With detailed balance with unit sticking on optB88-vdW//rev-vdW-DF2, we obtain for CH2C(OH)CHCO adsorbed on Rh(100) (remark: the same calculation in rev-vdW-DF2 missed its lab check on binding energies) a log10(k_des/s⁻¹) at 200 °C of -15.6, a log10(k_des/s⁻¹) at 300 °C of -9.4 and a log10(k_des/s⁻¹) at 400 °C of -5.1.